FePtPdNi (Pmmm), (001) plane strained biaxially by +3% by EAM (force field) -> E<sub>strained</sub> − E<sub>unstrained</sub> 10.24 meV/atom, average in-plane stress (tensile positive) 3.874 GPa
BaSr<sub>2</sub>Ti<sub>3</sub>O<sub>9</sub> (P-3m1), (11-20) plane strained biaxially by -1% by SevenNet-0 (machine-learned potential) -> E<sub>strained</sub> − E<sub>unstrained</sub> 2.660 meV/atom, average in-plane stress (tensile positive) -3.427 GPa
half-Heusler LuNiBi, (001) plane strained biaxially by -1% by MACE-MPA-0+D3(BJ) (machine-learned potential) -> E<sub>strained</sub> − E<sub>unstrained</sub> 2.730 meV/atom, average in-plane stress (tensile positive) -2.126 GPa
ordered Ta<sub>0.25</sub>Nb<sub>0.75</sub>N (C2), shear strain of +0.75% between the [100] and [001] directions by MACE-MPA-0 (machine-learned potential) -> E<sub>strained</sub> − E<sub>unstrained</sub> 0.375 meV/atom, τ 1.476 GPa
Mo2SeTe3, sheet, -0.5% uniaxial strain in its plane, at right angles to a shortest lattice vector by Stillinger-Weber (force field) -> E<sub>strained</sub> − E<sub>unstrained</sub> 0.235 meV/atom, σ<sub>2D</sub> (uniaxial, tensile positive) -0.424 N/m
HfSiC<sub>2</sub> (R3m), (0001) plane strained biaxially by -1.5% by PBEsol (remark: doubtful) -> E<sub>strained</sub> − E<sub>unstrained</sub> 6.632 meV/atom
ordered KCl<sub>0.6</sub>Br<sub>0.4</sub> (R-3m), shear strain of +2.4% between the [0001] and [11-20] directions by PET-OMAD-S (machine-learned potential) -> E<sub>strained</sub> − E<sub>unstrained</sub> 0.739 meV/atom, τ 0.309 GPa
Sc2InN3 (C2/m), +2.4% biaxial strain in the (001) plane, other dimensions held by PBE -> E<sub>strained</sub> − E<sub>unstrained</sub> 16.91 meV/atom, average in-plane stress (tensile positive) 9.075 GPa